At the PBE level, ordered GaSc0.5Al1.5BN4 [Cm, monoclinic] (remark: doubtful) shows a hole effective mass (harmonic mean over directions) of 4.481 m0.
At the rVV10 level, a sheet of PbAs2Se2Te2 [R-3m] (1 layer) shows a hole effective mass (harmonic mean over directions) of 0.209 m0.
At the PBEsol+D3(BJ) level, an atomically thin sheet of GeAsSe [Pnna, orthorhombic] (1-layer slab) (remark: doubtful) shows a hole effective mass (harmonic mean over directions) of 2.137 m0.
At the PBE+D4 level, ordered Al0.5In0.5P0.5As0.5 [I2_12_12_1, orthorhombic] shows a hole effective mass (harmonic mean over directions) of 0.304 m0.